Q: What does r2SCAN give for Rb2TeBrCl5 (space group I4mm) (remark: doubtful: the cell and its end members may not have kept one structure)?
A: The ΔE_mix vs. Fm-3m Rb2TeCl6 and Fm-3m Rb2TeBr6 is 3.102 meV atom⁻¹.